Calculated properties

tetragonal zinc(II) fluoride, without spin polarization | r2SCAN+rVV10 | computed smallest direct band-gap energy Eg,dir 4.22 eV [observed: ZnF2 (P42/mnm): band gap = 7.0 eV]
CsCdAuS2 in Cmme | DFT-HSE06 | computed smallest direct band-gap energy Eg,dir 3.32 eV
CuC2N4H3 in P2_1/c | DFT-HSE06 | computed smallest direct band-gap energy Eg,dir 3.88 eV
NaCHN4·H2O in Pmma | DFT-HSE06 | computed smallest direct band-gap energy Eg,dir 6.08 eV
chalcopyrite BeGeAs2 | DFT-HSE06 | computed smallest direct band-gap energy Eg,dir 1.71 eV | computed band gap including spin-orbit coupling 1.18 eV
PaVO5 in Pbcm | DFT-HSE06 | computed smallest direct band-gap energy Eg,dir 3.17 eV
Ca3SO6 in R-3 | DFT-HSE06 | computed smallest direct band-gap energy Eg,dir 6.03 eV
BaSn3O4 in P-62c | DFT-HSE06 | computed smallest direct band-gap energy Eg,dir 2.57 eV | computed band gap including spin-orbit coupling 2.56 eV